First-principles data

[LDA] hexagonal S3 Se1 V2 (P6̄m2, No. 187), -1.5% biaxial strain in the (0001) plane: net moment = 0.14 μB per atom
[PBEsol] orthorhombic Hf3 N6 Nb2 W1 (Cmmm, No. 65), at 10 GPa: longest distance from N to its first shell of neighbours = 2.202 Å, change in volume = -2.908 %
[PBEsol] tetragonal Ba1 Ca1 O6 Ti2 (P4/mmm, No. 123): computed band gap = 1.83 eV
[PBE] orthorhombic Fe1 Mn1 Ni1 Pd1 (Pmmm, No. 47), +2% uniaxial strain along [010]: net moment = 1.88 μB per atom
[PET-OMAD-S (machine-learned potential)] stannite Cu₂CdSnSe₄, -2.4% biaxial strain in the (001) plane: lowest optical phonon at the zone centre (negative if imaginary) = 44.55 cm⁻¹
[PBE] cubic Al1 La1 O3 (Pm3̄m, No. 221), on the lattice of LaTiO3: computed smallest direct gap = 3.510 eV [experimental value: unstrained Al1 La1 O3 (perovskite, R-3c): band gap 5.6 eV]
[PBE] rhombohedral C2 Nb1 Si1 (R3m, No. 160): energy of formation = 0.10 eV per atom
[PBEsol] trigonal Ga3 In2 N6 Y1 (P3m1, No. 156): density = 6.144 g/cm³, mean distance to the nearest neighbour = 2.003 Å, lattice constant a = 3.394 Å, lattice constant c = 16.58 Å, mean distance from the Y site to its 4 nearest neighbours = 2.182 Å